| Crystal | Symmetry | System | Method | Magnetic moment [μB/atom] | lab value |
|---|---|---|---|---|---|
| tetragonal Zr₁₀MnSnAs₄ | No. 97 | - | PBE | 0.12 | - |
| tetragonal Ti₄Ru₅Ni | No. 123 | -1.5% biaxial strain in the (110) plane | r2SCAN | 0.19 | - |
| tetragonal Ce₂CuS₄ | No. 139 | - | PBEsol | 0.22 | - |
| Fe | Im-3m | - | WC | 2.07 | saturation moment per atom 2.22 μB (ground state) |